We ran transition-state theory on rev-vdW-DF2//r2SCAN+rVV10 on the reaction [C6H6N]* + MoO2Cl2 → Cl* + [C6H6N]MoO2Cl at a full inhibitor layer of aniline (bound by aniline + OH* → C6H6N* + H2O; 4.2 per nm²), less one molecule per cell, on amorphous HfO2 surface bearing 6.7 OH groups per nm² (in-plane cell area 1.19 nm², pressure of the gas 10 Pa) (remark: not checked against measurements; from a constrained structure, not a true saddle; in the adsorbed product the ligand only bridges to the surface; one patch of a glass that a learned potential made; the constraint may raise the top; with estimated vibrations) and found that its log10 of net reaction events per site per second at 250 °C, disregarding competing reactions is -2.5, its log10 of net reaction events per site per second at 400 °C, disregarding competing reactions is -2.2 and its log10 of net reaction events per site per second at 550 °C, disregarding competing reactions is -2.0.